Computed values

W3Mo3Pt2 in P-4m2, #115, biaxially strained by -2.4% in the (001) plane | EAM (force field) | average volume per atom 17 Å³ per atom
Ti3SnO8 in P2, +0.75% uniaxial strain along [100] | DFT (PBEsol) | computed energy gap 2.4 eV
Cs2MgGeS4 in I-42m, #121 | DFT (PBEsol) | computed energy gap 2.8 eV
TaMnIr2 in P4/mmm, #123, ++− spin pattern | r2SCAN meta-GGA | computed energy gap 0.0 eV
Nb5Al2C2N in R-3m, #166 | PET-OMat-S (machine-learned potential) | stiffness matrix element C44 138.7 GPa | Poisson's ratio (Voigt–Reuss–Hill average) 0.257 | polycrystalline longitudinal sound velocity 7.014 km s⁻¹ | polycrystalline transverse sound velocity 4.010 km s⁻¹ | θ_D^el 550.0 K
Ru3Co3Ni in I4mm, #107, biaxially strained by -3% in the (001) plane | DFT (PBEsol) | (001) out-of-plane strain 3.256 %
Co2B in I4/mcm, #140 | PET-OMat-S (machine-learned potential) | G_VRH 114.8 GPa | VRH Young's modulus 300.1 GPa | stiffness matrix element C11 422.3 GPa | stiffness matrix element C12 187.1 GPa | stiffness matrix element C13 181.8 GPa | stiffness matrix element C33 384.2 GPa
KTlGe2H6 in Pm | vdW-DF3-opt2 (remark: doubtful) | m_h* (harmonic average over directions) 0.760 m_0
LiNbO3-type MgTiO3 in R3c, +2% biaxial strain in the (0001) plane | DD-RSH-CAM | computed direct gap E_g,dir 6.765 eV [experimental value: unstrained MgTiO3 (geikielite, R-3): band gap 3.7 eV]
LaCo2SiN in Cmcm | MACE-MPA-0 (machine-learned potential) | bulk modulus K 131 GPa
NbTe2 in P-6m2, #187, uniaxial strain ε = -3% along [1-100] | rVV10 | electronic DOS in a window of about ±0.4 eV centered on the Fermi energy 0.819 states/eV per atom | E_strained − E_unstrained 6.068 meV per atom | uniaxial stress (tension positive) -2.465 GPa
PbMgS2 in P3m1, #156, pressurized to 8 GPa | PET-MAD-S 1.6 (machine-learned potential) | average volume per atom 24 Å³ per atom
InGeP in P3m1, #156 | PBEsol+D3 | computed energy gap 0.0 eV
Co2PtNi in P4/mmm, #123 | PBEsol+SOC | net magnetic moment μ 1.1 μB per atom
In2Ga2PSb3 in P-4m2, #115 | N12 | stiffness matrix element C44 37.02 GPa | Poisson's ratio (Voigt–Reuss–Hill average) 0.260 | empirically estimated Vickers hardness 4.406 GPa | polycrystalline longitudinal sound velocity 4.058 km s⁻¹ | polycrystalline transverse sound velocity 2.312 km s⁻¹ | θ_D^el 248.7 K
CrGa in Pm-3m, +1.6% uniaxial strain along [111], other dimensions held | AM05 | net magnetic moment μ 0.0 μB per atom
Pt2Ag in Cmcm, #63 | DFT-LDA | electronic DOS in a window of about ±0.4 eV centered on the Fermi energy 1.068 states/eV per atom
HgSnSTe in I-4m2, #119, lattice fixed to that of PbSnSTe | DFT (PBEsol) | reflectivity R(λ = 589 nm) 60.58 % | n(589 nm) 3.601 | optical constant k at λ = 589 nm 3.921 | n(193 nm) 1.345 | optical constant k at λ = 193 nm 1.609
Zr3SiP in Cmcm, #63 | DFT (PBEsol) | lowest Γ-point phonon frequency excluding acoustic modes (imaginary reported as negative) 89.10 1/cm
BaAlGeH in P3m1, #156, +1.5% strain along [0001], no Poisson relaxation | TASK | effective mass of electrons 0.45 m_0
K3InH2F4 in C2/m | HSE06 hybrid DFT | average volume per atom 18 Å³ per atom
C3H6N8 in P-1, #2, pressurized to 1 GPa | r2SCAN+D3(BJ)-ATM (remark: doubtful) | effective mass of electrons 4.32 m_0
Ta3WCo8 in R3m, #160, NSP calculation | r2SCAN meta-GGA | average volume per atom 12 Å³ per atom
TaW2S2Se4 in P3m1, #156, pressurized to 1 GPa | DFT-LDA | electronic DOS in a window of about ±0.2 eV centered on the Fermi energy 0.310 states/eV per atom